Ta3NbW2Ag2 in #25 by r²SCAN -> density of states within about 0.2 eV of the Fermi level 0.828 states/eV per atom
Au5Co in Cmmm by GGA-PBEsol -> density of states within about 0.2 eV of the Fermi level 0.909 states/eV per atom, spin polarisation near the Fermi level -67.25 %, largest spin moment on one atom 1.752 μB